Computed values

Calculations on a surface Ta atom (bonded to 10 Ta, and to Hf of the adsorbate; 0.1 Å below the adsorbate-free surface's top heavy atom) beside the adsorbed product of the step Hf(NMe2)4 → Hf(NMe2)3* + NMe2* on clean Ta(110) surface (coverage 0.81 per nm²) with RPBE ΔSCF on r²SCAN+rVV10 geometries (remark: its lab check passed, but had no case like this; the product may have lower forms) yield a Ta 4f7/2 core-level binding energy relative to EF (calibrated against one experimental peak) of 21.69 eV and a Ta 4f7/2 relative binding energy (substrate line set to zero) of 0.13 eV.
Calculations on an antiparallel bilayer of CdI2-type ZnBr2 on GaSe sliding from AbbA BaC to AbbA CbA stacking (sites lettered from the bottom, anions in capitals, strained to a common lattice) with rev-vdW-DF2 (remark: not checked against measurements) yield a unit cell length a of 3.768 angstrom, a Δ(V_vac,top − V_vac,bottom) of 20.0 mV and a switchable 2D sheet polarization (half the size of the change in dipole per area normal to the plane) of 0.088 pC/m.
Calculations on Nb grain-boundary diffusion in the Σ = 11 (113)[1-10] symmetric tilt GB of FCC Rh with r²SCAN (remark: this method missed its lab check) yield a migration energy of the Nb–vacancy pair on Rh sites along [1-10] of 0.96 eV and a migration energy of the Nb–vacancy pair on Rh sites along [33-2] of 1.91 eV.
With PBEsol on r²SCAN geometries, we obtain for vacancy-mediated migration of Cr in cubic trinickel silicide (space group #221) (on Ni's site, paired with a vacancy of Ni) (remark: not checked against measurements) an impurity–vacancy binding energy (positive if attractive) of 0.00 eV.
With r²SCAN+rVV10, we obtain for the band of the bend of OH bonded to three La (mixed with the bend of OH bonded to Hf and La; the 2nd highest in wavenumber of 4 such; one mode per cell) at the reacting site after the step O-H* + O-HfCl3* → (O)2HfCl2* + HCl (earlier: HfCl4 binds at O-H and loses Cl as HCl) on hydroxylated hexagonal La2O3(0001), with 10.0 OH per nm² (1.2 nm² cell) (remark: one of several forms of this termination; the product may have lower forms) a contrib. of named motion to band of 60 %.
Calculations on gaseous Ru(CO)(tBu-dad) (name: carbonyl(1,4-di-tert-butyl-1,4-diazabutadiene)ruthenium) with G0W0@ωB97X-D3(BJ)//ωB97X-D3(BJ) (remark: not checked against measurements; a ground state's spin is unsure) yield an ionization energy of occupied level 31, counted from the highest, degenerate levels grouped of 27.3 eV, an ionization energy of occupied level 32, counted from the highest, degenerate levels grouped of 28.1 eV and an ionization energy of occupied level 33, counted from the highest, degenerate levels grouped of 32.8 eV.
Calculations on an ordered monolayer of the amine C18H39N (R-NH2 → RNH2*, R = octadecyl) on bare wurtzite ZnO(10-10) with rev-vdW-DF2 (remark: this kind of calculation missed its lab check) yield an optimal packing density among 2.98, 3.98 and 4.47 (lowest energy per molecule) of 2.98 molecules/nm².
With transition-state theory on r²SCAN+rVV10, we obtain for the etch step (*Ge)2(*GeH)GeH + H2O(g) + H2O(g) → (*Ge)2GeH(OH) + *GeH2 + H2O(g) (H2O breaking the Ge-Ge dimer bond, with a second H2O as the proton's relay) on (2×1)-reconstructed Ge(100) surface with each dimer atom capped by a single H (1.28 nm² cell) (remark: this method missed its lab check on barriers) a decadic logarithm of the barrier-crossing rate constant in s⁻¹ from the adsorbed state at 25 °C of -9.6, a decadic logarithm of the barrier-crossing rate constant in s⁻¹ from the adsorbed state at 250 °C of -0.8 and a decadic logarithm of the barrier-crossing rate constant in s⁻¹ from the adsorbed state at 600 °C of 3.7.
With r²SCAN+rVV10, we obtain for the removal of one surface atom as H2O(g) on HBr-adsorbed bixbyite Y2O3(111) (1.5 HBr/nm², initially bare) (1.94 nm² cell) (remark: not checked against measurements; an upper bound) a ΔE_removal at the most favorable site found, with any ligands drawn from the surface of 3.51 eV.
With one-shot HSE06 on r²SCAN+rVV10 orbitals and geometries, we obtain for a free-standing (-111) film of 3 cation layers cut from monoclinic (P21/c) ZrO2 (with 4 H2O taken up on each face per 44 Å² cell) (remark: this method missed its lab check; some molecules are loosely bound and turn easily; sensitive to the arrangement of H; the k-mesh can miss a band edge) an IE from the bulk valence band edge (higher-E_vac face) of 6.37 eV.
With HSE, we obtain for a missing oxygen atom near the interface of o-Hf0.5Zr0.5O2(100) on a-Al2O3 (2.1 Å into the orthorhombic Hf0.5Zr0.5O2 from interface 1, at a site bonded to 2 Hf + 1 Zr) (remark: one site in one model; this method missed its lab check; includes rebonding) a configuration coordinate displacement ΔQ for the 0/-2 transition of 6.9 amu^½ Å.
With PBE0-D3(BJ) on r²SCAN+rVV10 geometries, we obtain for the reaction S-S + H2O → S-OH + H-S of one molecule with one S-S bond in GeS2 (amorphous) (at one 2.06 Å bond picked for a low transition state, with the attacked S bonded to 1 S and 1 Ge, and the leaving S to 1 S and 1 Ge at an angle of 106° to the bond) (remark: the same calculation in r2SCAN+rVV10 missed its lab check on reaction energies; a learned potential made the glass) a reaction energy relative to the gas-phase molecule and the pristine glass (negative = exothermic) of 0.82 eV.
Calculations on a single Ta adatom on suspended single-layer 1H-MoS2 containing one S vacancy in its upper face, at 4% biaxial tension with rev-vdW-DF2 on r²SCAN+rVV10 geometries (remark: the same calculation in r2SCAN+rVV10 missed its lab check) yield an E_bind at the most favourable binding site, free-atom reference, positive when bound of 6.72 eV, an energy of the transition state for crossing the sheet, with the free atom as zero of -4.40 eV, an energy of the lowest-energy site referenced to the adatom on the pristine sheet of -3.04 eV and an energy difference between the penetration transition state and an adatom on the pristine sheet, positive if the transition state is higher of -0.71 eV.
Calculations on Ru(dmbd)(CO)3 adsorbed on Al-terminated RuAl(100) precovered with 1.9 CH3CH(CH2)CH3 per nm² (1.61 nm² cell, dmbd: 2,3-dimethylbutadiene) with rev-vdW-DF2 yield a net charge of the adsorbed species by Bader analysis of -1.96 e, a change in work function due to adsorption of -0.15 eV and a wavenumber of the stiffest harmonic adsorbate mode of 3112 cm⁻¹.
With HSE06 on r²SCAN geometries, we obtain for a recoil event initiated on the hafnium sublattice of hafnium(IV) oxide (monoclinic baddeleyite structure, axes a < b < c, β = 99°, bonded to 7 O, 192-atom cell at 0 K, kicked along [-0.6 -0.44 1], 25° from pointing at a bonded neighbour, on a line that passes 0.9 Å from the O atom 2.0 Å ahead, one trajectory after a recoil of 17.2 eV) (remark: not checked against measurements; may be off, as a trajectory didn't conserve energy well) an excess potential energy ΔE_pot over the pristine lattice at the trajectory's highest-energy snapshot of 11.96 eV.
Calculations on an O atom (neighbours In at 2.11 Å (which has 6 O), In at 2.20 Å (5 O), In at 2.24 Å (5 O), In at 2.29 Å (6 O)) in amorphous ternary oxide containing indium and gallium in a mole ratio of 1 to 2 (defect-free, quenched sample 2, 1 eV broadening, energy scale calibrated to ZnO's measured peak) with r²SCAN with half a core hole (remark: not checked against measurements; a learned potential made the glass) yield a peak absorption cross section at the oxygen K edge (1st peak out of 4) of 1.08 Mb, an O K-edge XANES peak height (absolute cross section, 2nd of 4 peaks) of 0.85 Mb, a σ_abs at the 3rd of 4 O K-edge peaks of 0.91 Mb and an absolute height of the 4th of 4 oxygen K-edge XAS peaks of 0.47 Mb.
With harmonic transition-state theory on rev-vdW-DF2, we obtain for the reaction Ni(CO)4* → Ni(CO)3* + CO* on Al/Ni-terminated NiAl(110) precovered with 2.1 CH3CH(CH2)CH3 per nm² (0.94 nm² cell) (remark: this method missed its lab check on clean surfaces' barriers; an adsorbed state may be short-lived; no saddle, as the path falls straight to the products; may be too fast, as any rise to the separated fragments isn't counted) a log10 of the rate constant of the forward reaction in s⁻¹ at 200 °C of 13.0, a log10 of the rate constant of the forward reaction in s⁻¹ at 300 °C of 13.1 and a log10 of the rate constant of the forward reaction in s⁻¹ at 400 °C of 13.1.
Calculations on an O atom (bonded to 3 In; 2.64 Å from the defect) at interstitial H (charge -1; as H on metal; nearest metals Zn at 1.7 Å, In at 1.8 Å, Zn at 2.8 Å, Ga at 3.1 Å and In at 3.2 Å) in amorphous mixed oxide of indium, gallium and zinc in the atomic proportions 3:1:1 with r²SCAN (remark: not checked against measurements; a learned potential made the glass; usually not the lowest form at this charge; without the cell's charged background, about 0.2 eV higher per unit of positive charge; with the core hole its sign may differ) yield an initial-state O 1s binding energy relative to the average for oxygen in the defect-free film of -0.34 eV and a change in the atom's initial-state O 1s binding energy on introducing the defect of -0.39 eV.
With TASK on r²SCAN+rVV10 geometries, we obtain for a wurtzite Al0.67Sc0.33N(0001) film sandwiched between two Mo(110) electrodes under short-circuit boundary conditions (8 cation planes thick, ordered alloy with zigzag chains of the rarer cation, bcc Mo strained to fit the film, abrupt single-domain model, with 1/3 N removed for each outermost cation at its top interface, polarized toward the top interface) (remark: not checked against measurements) a change in electron barrier height at the top interface relative to the stoichiometric interface of -0.45 eV.
Calculations on an In atom (bonded to 6 O; 3.55 Å from the defect) at an O vacancy holding two H (charge 0; as two H on metals; the missing O was bonded to 2 In and 2 Zn; nearest metals Zn at 2.0 Å, In at 2.1 Å, Zn at 2.5 Å, In at 2.7 Å and In at 3.4 Å) in amorphous In-Zn oxide (In:Zn = 1:1) with LAK on r²SCAN geometries (remark: such values missed their lab check, which had only other elements; a learned potential made the glass; the structure isn't a minimum in HSE06) yield a ¹¹⁵In NMR quadrupolar coupling parameter C_Q of -103 MHz.
Calculations on the first saddle point on the reaction path for Ta–O bond rupture by H3PO4 in water-solvated TaO(OH)2-OTaO(OH)2 (cluster model for Ta2O5) (3 further explicit waters, etchant at 1 mol/L, a path on which the metal first binds the new group; at this point: Ta-O forms) with B3LYP-D4/C-PCM yield a magnitude of the imaginary vibrational frequency of 95 cm⁻¹.
With HSE, we obtain for the Mo-F pair (Mo_In–F_i) in bixbyite diindium trioxide (space group #206) (charge +1, spin 1/2, on the In site with 6 O at a mean 2.19 Å, about C1 symmetry, nucleus: F with 1 Mo at 2.07 Å, 2 In at 2.21 to 2.37 Å and 2 O at 2.30 to 2.36 Å, part of the defect, 2.07 Å from the atom with the most spin) (remark: in a test radical the isotropic part was over 25% off the all-electron value) a ¹⁹F isotropic hfc constant of 7.87 MHz and an anisotropic ¹⁹F hyperfine constant b (A∥ = a + 2b) of 21.6 MHz.
Calculations on monolayer PtSe2 on a polar monolayer of CuBiP2S6 (√3×√3 on 1×1 cells, rotated by 30°, the polar layer strained to fit, the polar layer's dipole away from PtSe2, which lies on its side without the Cu) with optB86b-vdW (remark: not checked against measurements) yield a voltage of the top-side vacuum with respect to the bottom-side vacuum of -0.323 V.
Calculations on the Al-H pair (Al_Ge–H_i) in hexagonal germanium(IV) oxide (charge 0) with r²SCAN yield a q_Bader(O) for one atom 0.9 Å from the defect center of -1.38 e, a q_Bader(O) for one atom 1.9 Å from the defect center of -1.41 e, a q_Bader(O) for one atom 2.4 Å from the defect center of -1.42 e, a q_Bader(O) for one atom 2.6 Å from the defect center of -1.41 e, a q_Bader(Ge) for one atom 2.6 Å from the defect center of 2.51 e and a q_Bader(O) for one atom 3.0 Å from the defect center of -1.27 e.
Calculations on gaseous CBrI3 (name: bromotriiodomethane) with G0W0@ωB97X-D3(BJ)//ωB97X-D3(BJ) (remark: not checked against measurements) yield an ionization energy of occupied level 9, counted from the highest, degenerate levels grouped of 21.7 eV, an ionization energy of occupied level 10, counted from the highest, degenerate levels grouped of 23.4 eV and an ionization energy of occupied level 11, counted from the highest, degenerate levels grouped of 26.2 eV.
With HSE, we obtain for the hydrogen–oxygen-vacancy complex in the vicinity of the Si(001)–SiO2 interface (1.1 Å into the amorphous SiO2 from interface 1) (remark: one site in one model) an integrated spin density in charge state -1 of 0.00 Bohr magnetons, a d_min of the H atom (bond to Si, q = -1) of 1.447 angstrom and an atomic charge of H in the intrinsic atomic orbital basis, charge state -1 of -0.15 e.
With HSE, we obtain for a missing oxygen atom near the interface of o-HfO2(100) on a-Al2O3 (4.6 Å into the orthorhombic HfO2 from interface 2, at a site bonded to 3 Hf) (remark: one site in one model) an integrated spin density in charge state -1 of 1 Bohr magnetons, a R_min(Hf-Hf) across the vacancy (charge -1) of 3.38 angstrom and a largest Hirshfeld atomic magnetic moment, on Hf, in charge state -1 of 0.19 Bohr magnetons.
Calculations on the reaction Mo(PhEt)2* → Mo(PhEt)* + PhEt* on Mo(110) precovered with 4.6 NH per nm² (1.75 nm² cell, PhEt: ethylbenzene) with harmonic transition-state theory on RPBE//rev-vdW-DF2 (remark: the path may rise further; any barrier to entering the layer is left out; only an estimate, as no saddle converged; may be too fast, as any rise to the separated fragments isn't counted) yield a base-10 logarithm of the reaction probability per incident gas molecule at 300 °C, if not blocked by the layer of -26.7.
Calculations on the dissociation of adsorbed SiHCl into adsorbed SiH and Cl on Ni/Si-terminated NiSi(010) (b < a < c setting) with RPBE//rev-vdW-DF2 (remark: the saddle is mainly another motion than the bond's breaking) yield a reaction barrier measured from the adsorbed reactant of 0.49 eV.
Calculations on the B-Sn pair (B_Ga–Sn_Ga) in zincblende gallium monoarsenide (charge +1, atom: B with 4 As at 2.16 to 2.17 Å, part of the defect) with r²SCAN yield a ground-state Bader charge of B of 0.24 e.
With PBEsol on r²SCAN+rVV10 geometries, we obtain for Pb-substituted perovskite BaTiO3 (1 Pb on Ba sites per 8 formula units) (stress-free, space group R3m, pseudocubic axes a ≤ b ≤ c) (remark: not checked against measurements) an average a-axis dynamical effective charge of titanium of 6.20 e, a mean Born charge of titanium in the b direction of 6.20 e, an average Born effective charge of Ti along the c axis of 6.20 e, an average a-axis dynamical effective charge of oxygen of -3.04 e, a mean Born charge of oxygen in the b direction of -3.04 e and an average Born effective charge of O along the c axis of -3.04 e.
Calculations on an ordered monolayer of the alcohol C12H26O (R-OH → RO* + ½ H2, R = dodecyl) on bare Ir(111) surface with r²SCAN+rVV10 on rev-vdW-DF2 geometries (remark: not checked against measurements; a thicker slab probably binds a little more strongly; a small difference, which magnifies errors) yield an incremental reaction energy per added molecule (3.93 → 4.49 nm⁻², negative if exothermic) of -0.4 eV and an incremental reaction energy per added molecule (4.49 → 5.24 nm⁻², negative if exothermic) of -0.1 eV.